DFT results

Task: estimate the DFT-PBEsol result for PtSeO4 (I-4, tetragonal).
Answer: frequency of the lowest Γ-point optical mode (negative values denote imaginary frequencies) 168.5 cm-1

Q: What does DFT-r2SCAN give for B19 MoRh (Pmma, orthorhombic)?
A: The mean atomic volume is 14.5 Å³/atom.

Q: What does DFT-r2SCAN give for Ag3InGa2S6 (C2/m)?
A: The effective mass of electrons is 0.19 m_e.

Q: What does MACE-MPA-0 (machine-learned potential) give for Sr4NiPtCu2P4 (Imm2) (+2% biaxial strain in the (001) plane)?
A: The frequency of the lowest Γ-point optical mode (negative values denote imaginary frequencies) is 62.68 cm-1.

Q: What does PET-OMAD-S (machine-learned potential) give for MgHfSb (P4/nmm, tetragonal)?
A: The elastic modulus C44 is 28.67 GPa, the Poisson's ratio (Hill) is 0.298, the longitudinal sound speed in the polycrystalline material is 3.793 km/s, the polycrystalline transverse sound velocity is 2.034 km/s and the ΘD (elastic) is 240.1 K.

Q: What does PET-OMat-S (machine-learned potential) give for BePb3S2Te2 (R3m)?
A: The ΔEf is -0.33 eV/atom.

Q: What does mBEEF give for YAu2Al (Fm-3m, cubic)?
A: The mean atomic volume is 19.3 Å³/atom.

Task: estimate the DFT-r2SCAN result for TiNbFe (Imma, orthorhombic).
Answer: frequency of the lowest Γ-point optical mode (negative values denote imaginary frequencies) 22.60 cm-1

Task: estimate the DFT-r2SCAN result for Ca3SSe2 (Immm, orthorhombic).
Answer: ρ 3.419 g/cm^3, average nearest-neighbour interatomic distance 2.903 angstrom, unit-cell edge length a 4.137 angstrom, cell length b 5.862 angstrom, c-axis length 12.43 angstrom and mean distance d_avg of the 6 nearest atoms from the Ca site 2.929 angstrom

Q: What does optB88-vdW give for Cu2ZnSiSTe3 (Cm, monoclinic)?
A: The ΔEf is -0.21 eV/atom.

Measurements on unstrained SrCO3 (strontianite, Pnma) find a static permittivity of 8.85 (at 1 MHz).
Q: What does DFT-r2SCAN give for SrCO3 (R3m, rhombohedral) (uniaxial strain ∥ [1-100]: +1%)?
A: The total (electronic + ionic) dielectric constant is 8.0.

Task: estimate the DFT-PBEsol result for Rb2TlCO3F (P2_1/m, monoclinic).
Answer: max. Γ phonon freq. (computed cell) 1438 cm-1